| formula | space group | method | result |
|---|---|---|---|
| Pb2GaSbO6 | R3, rhombohedral | HSE06 | computed minimum direct band gap 3.10 eV |
| NaRhAs | P2_1/c, monoclinic | PBEsol | atomic volume 18 Å³/atom |